Calculations on a surface Zr atom (bonded to 6 O, and to O of the adsorbate; 1.6 Å below the adsorbate-free surface's top heavy atom; one of 2 alike) beside intact adsorbed hexafluoroacetylacetone (enol) on hydroxylated (1̄11) surface of monoclinic ZrO₂ with 4.5 bridging OH groups per nm² (adsorbate coverage of 0.75 per nm²) with r²SCAN ΔSCF on r²SCAN+rVV10 geometries (remark: its lab check passed, but had no case like this; its calibration, in a metal, may not carry over; at best metastable, as a reacted form is lower; a bond of the surface opens; less sure for a transition metal in a compound) yield a BE(Zr 3d5/2) relative to E_vac of the surface prior to adsorption (single-line experimental calibration) of 185.91 eV.